| Formula | Symmetry | Case | Functional | Remark | Result |
|---|---|---|---|---|---|
| Ca2Ti2S3O3 | Fmm2, #42 | - | GGA-PBEsol | doubtful: the cell and its end members may not have kept one structure | mixing enthalpy with respect to I4/mcm CaTiO3 and I4/mcm CaTiS3 32.99 meV/atom |
| La2Pt2Si3Ge | Amm2, #38 | - | r²SCAN | - | average distance between Ge and its 3 nearest neighbours 2.510 Å |
| La2Zn4InGa3 | P-4m2, #115 | neutral nitrogen interstitial, 30-atom cell | r2SCAN+SOC | - | average DOS within approximately ±0.4 eV of the Fermi level 0.293 states/eV per atom |
| La5RuSe4(100) | I4/m, #87 | 9.5 Å film | HSE | - | work function 2.29 eV |
| Ba4AlInSn2As2 | Pm, #6 | - | MACE-MPA-0 (machine-learned potential) | - | polycrystalline transverse sound velocity 1.593 km s⁻¹; ΘD (elastic) 157.7 K |
| α-arsenic telluride | - | scandium replacing arsenic (6-fold site), 1 in 12 | r2SCAN+D3(BJ) | - | a-axis lattice constant 14.61 Å; lattice constant b 4.027 Å; lattice parameter c 10.03 Å; doped-site bond distance d_avg, averaged over the 6 nearest neighbours 2.912 Å; ΔV_atom/V_atom 0.522 % |
| W4Te7S | Pm, #6 | - | r2SCAN+D3(BJ) | - | average DOS within approximately ±0.4 eV of the Fermi level 0.227 states/eV per atom; mixing enthalpy with respect to Pmn21 WTe2 and Pmn21 WS2 37.58 meV/atom |
| Be2ZnSe3(010) | Cc, #9 | 16.9 Å film | r²SCAN | - | γ_surf 0.49 J/m² |
| BaSrCa2Pt | P2/m, #10 | zirconium replacing calcium, 1 in 12 | HSEsol | - | average DOS within approximately ±0.4 eV of the Fermi level 0.707 states/eV per atom |
| Zn2As2O7 (zinc pyroarsenate) | P-1, #2 | - | r2SCAN0 | - | computed band gap 5.22 eV |
| TaW5Mo4(110) | P4/mmm, #123 | 4.5 Å film | GGA-PBEsol | doubtful | average DOS within approximately ±0.2 eV of the Fermi level 1.032 states/eV per atom |
| HfCu2(10-11) | P6/mmm, #191 | 15.6 Å film | r²SCAN | - | average DOS within approximately ±0.2 eV of the Fermi level 0.582 states/eV per atom |
| Ag2B2SSe3 | C2, #5 | - | HLE17 | - | CBM effective mass 0.21 mₑ |
| Ba3Mg6CuAg2In3 | Fmm2, #42 | - | GGA-PBEsol | - | V/N 26.9 Å3/atom |
| La2GeI2 | P-3m1, #164 | freestanding sheet, 3 layers | rVV10 | - | CBM effective mass 0.25 mₑ |
| Ir2InO6(11-20) | P-31m, #162 | 5.1 Å film | HISS | doubtful: this k-mesh is coarse for a metal | E_vac − E_VBM 6.65 eV |